Computed values

Crystal & Symmetry & Functional & Absolute value of the nuclear quadrupole coupling constant of copper [MHz] & Highest NQR transition frequency for Cu [MHz] \\
\hline
tetragonal LaCuGa₆ & No. 123 & r2SCAN meta-GGA & 3.97 & 1.98 \\